At the PET-OMat-S (machine-learned potential) level, Au2In (space group No. 62) shows a formation energy of -0.17 eV/atom. At the PET-OMAD-S (machine-learned potential) level, C5Ti4W (space group No. 160) shows a formation energy of -0.15 eV/atom. According to DFT-PBEsol, AlFe14Pb (space group No. 65) has a formation energy of 0.11 eV/atom. At the PET-OMAD-S (machine-learned potential) level, N5Sr2W2 (space group No. 12) shows a formation energy of -0.89 eV/atom. At the PET-OMAD-S (machine-learned potential) level, Ge3Si6Sn (space group No. 119) shows a formation energy of 0.05 eV/atom. At the rev-vdW-DF2 level, InGaSSe (space group P63mc) shows a formation energy of -0.55 eV/atom. According to TM, AgAu2CoIn2 (space group No. 156) (remark: doubtful: it includes the strain energy of another functional's geometry) has a formation energy of 0.05 eV/atom. According to DFT-PBEsol, Ca2AlGaN2 (space group Ima2) has a formation energy of -0.85 eV/atom. At the DFT (r2SCAN) level, Pt4Ag3Sn (space group I4/mmm) shows a formation energy of -0.16 eV/atom. At the MACE-MPA-0 (machine-learned potential) level, Co3Rh (space group No. 187) shows a formation energy of 0.05 eV/atom. At the DFT-PBEsol level, HfPd6Sn (space group No. 123) shows a formation energy of -0.74 eV/atom. According to DFT (LDA), scotlandite (O3PbS) has a formation energy of -1.69 eV/atom. Experiment gives O3PbS (phase not stated) a formation enthalpy of -669.9 kJ/mol (298 K). At the r2SCAN+D3(BJ) level, GaIn3SSe3 (space group No. 8) shows a formation energy of -0.68 eV/atom. At the DFT (r2SCAN) level, Ge4HfTa6Zr (space group No. 38) shows a formation energy of -0.48 eV/atom. According to DFT-PBEsol, Cu2LaLiNi2 (space group No. 164) has a formation energy of -0.06 eV/atom. According to BEEF-vdW, AgCuLa4Ni8Sb6 (space group No. 121) (remark: doubtful: it includes the strain energy of another functional's geometry) has a formation energy of -0.62 eV/atom.